Simulation summary

* zinc-blende aluminium phosphide, Co substituting for Al, charge -1, 3 unpaired electrons: DFT (r2SCAN) distance from Co to P (the 4 nearest P) 2.31 Å, stretching force constant between Co and P (the 4 nearest P) 5.3 eV/Å²